Crystal & Space group & Method & Remark & Directionally averaged hole effective mass (harmonic mean) [m_e] \\
\hline
Hf2GeSiO8 & I-4 & DFT (PBEsol) & doubtful & 1.411 \\